Q: What does r²SCAN give for AlPtHo (Pnma, No. 62)?
A: The exothermicity of the reaction with Mg(s) is 0.00 eV per Mg atom and the first-stage gravimetric Mg uptake capacity is 0.0 %.

Q: What does r2SCAN+rVV10 give for La2Si2O7(100) covered by Al(100) (remark: this method failed a lab check: work of separation)?
A: The work of separation (WoS) is 0.418 J/m2.

Q: What does HSE06 + spin-orbit coupling give for the GeSn (Sn content 12.5%)–SiGe (Ge content 62.5%) heterointerface (substrate: Si0.25Ge0.75(001))?
A: The conduction band offset Ec(second layer) − Ec(first layer) is -0.0652 eV, the valence band offset Ev(first layer) − Ev(second layer) is 0.595 eV and the calculated bandgap of the second layer is 0.869 eV.

Q: What does r²SCAN give for Hf6BTe2 (P-62m, No. 189)?
A: The average volume per atom is 19.6 Å³ per atom.